Ca2Pd3Sb2 (C2/m), neutral antimony-on-calcium antisite (Sb_Ca), 28-atom host supercell / AM05 / near-Fermi-level density of states (DOS, window half-width ≈ 0.4 eV) 0.404 states/eV per atom
SrRhAl4Si2 (P4/mmm) / WC / near-Fermi-level density of states (DOS, window half-width ≈ 0.4 eV) 0.242 states/eV per atom